Computed values

At the PBEsol level, H at the Σ19 symmetric tilt GB with boundary plane (116) and tilt axis [1-10] in bcc Mo (with 1.63 solute atoms per square nanometre) (remark: the same calculation in r2SCAN missed its lab check) shows a most negative segregation energy among the sites, from the most stable site in bulk Mo (negative = attractive) of -0.94 eV.